* trigonal LaY3O6 (11-20) (space group P3m1), 5.6 Å thick film: r2SCAN+rVV10 surface energy 1.63 J/m²
* monoclinic Ga3Se2S (space group Cm): PET-MAD-S 1.6+D3(BJ) (machine-learned potential) energy of formation -0.73 eV per atom
* tetragonal ordered Sr2.5Ca0.5NbO4 (space group I4/mmm): r2SCAN (remark: doubtful: the cell and its end members may not have kept one structure) energy of mixing from Ca3NbO4 and Sr3NbO4 in the Pm-3m structure 11.10 meV/atom
* ordered GaSe0.625S0.375, freestanding sheet: PBEsol (remark: doubtful) ionization potential 6.03 eV
* beta-TiCl3, neutral Cl self-interstitial, in the titanium-rich limit, using a cell of 24 atoms: PBE+D3(BJ) defect formation energy 2.54 eV
* ScGa2AlO6 (space group Cm), neutral Li interstitial, 30-atom cell, from the pure elements: PBEsol defect formation energy 0.44 eV
* orthorhombic Ti3Co2PtGeSi2 (space group Amm2): r2SCAN (remark: doubtful: it includes the strain energy of another functional's geometry) energy of mixing from Ti3Co3GeSi2 and Ti3Pt3GeSi2 in the P31m structure -1.205 meV/atom
* monoclinic Co3Pd4 (space group C2/m): LDA shortest distance between two atoms 2.476 Å